DFT results

Ta2O5 [Cm] by HSE06@PBE => calculated band-gap energy 4.90 eV; vs measured: Ta2O5 (phase not stated): band gap = 4.0 eV